{"formula": "CoRu₃Pd₄Si₄", "sg": "No. 121", "xc": "HSE12s", "remark": "doubtful: the cell and its end members may not have kept one structure", "mixing energy relative to CoPdSi and RuPdSi in the P4/nmm structure [meV atom⁻¹]": -150.4}